Computed values

When a Cu adatom on Ag(110) is calculated with GGA-PBEsol (remark: the same calculation in r2SCAN+rVV10 missed its lab check on metal adatoms), the adsorption energy from the free atom (negative if bound) is -3.351 eV.
When a lone Co adatom on the Mg-alloyed Cu(111) surface, with Mg in 25% of top-layer sites is calculated with RPBE (remark: the same calculation in r2SCAN+rVV10 missed its lab check on metal adatoms; the added element's arrangement is assumed), the adsorption energy from the free atom (negative if bound) is -2.721 eV.
When a single Na atom adsorbed on the Cl-passivated Si(100)-2×1 surface with one Cl per dimer atom is calculated with rev-vdW-DF2 (remark: the same calculation in r2SCAN+rVV10 missed its lab check on metal adatoms), the adsorption energy from the free atom (negative if bound) is -2.164 eV.
When a lone Cu adatom on the In-alloyed Al(111) surface, with In in 25% of top-layer sites is calculated with GGA-PBEsol (remark: the same calculation in r2SCAN+rVV10 missed its lab check on metal adatoms; the adatom is metastable, as it's lower once it enters or rearranges the surface; the added element's arrangement is assumed), the adsorption energy from the free atom (negative if bound) is -3.387 eV.
When an isolated Na adatom on a 1T-PtS2 monolayer is calculated with GGA-PBEsol (remark: the same calculation in r2SCAN+rVV10 missed its lab check on metal adatoms), the adsorption energy from the free atom (negative if bound) is -1.798 eV.
We ran GGA-PBEsol on a Ta adatom on Ru(10-10) (remark: the same calculation in r2SCAN+rVV10 missed its lab check on metal adatoms) and found that its adsorption energy from the free atom (negative if bound) is -8.917 eV.
When a lone Si adatom on otherwise adsorbate-free α-Al2O3(0001) is calculated with HSE06+D3(BJ)//r²SCAN+rVV10 (remark: not checked against measurements), the adsorption energy from the free atom (negative if bound) is -2.551 eV.
We ran HSE06+D3(BJ)//r²SCAN+rVV10 on a single F adatom on bare MgO(100) (remark: not checked against measurements) and found that its adsorption energy from the free atom (negative if bound) is -1.780 eV.
When a single Pt adatom on Ti(0001) under 3% of biaxial compression is calculated with r²SCAN+rVV10 (remark: this method missed its lab check on metal adatoms; probably depends on the cell's size; the clean slab's structure differs between functionals), the adsorption energy from the free atom (negative if bound) is -7.291 eV.
We ran GGA-PBEsol on a Pd adatom on Ta(100) (remark: the same calculation in r2SCAN+rVV10 missed its lab check on metal adatoms) and found that its adsorption energy from the free atom (negative if bound) is -5.695 eV.
When a Sb adatom on Ni(111) is calculated with RPBE (remark: not checked against measurements), the adsorption energy from the free atom (negative if bound) is -3.458 eV.
When a single Ru adatom on Ir(111) with a quarter monolayer of O is calculated with r²SCAN+rVV10 (remark: this method missed its lab check on metal adatoms; a lower site may have been missed; the adatom is metastable, as it's lower once it enters or rearranges the surface; the added element's arrangement is assumed), the adsorption energy from the free atom (negative if bound) is -5.341 eV.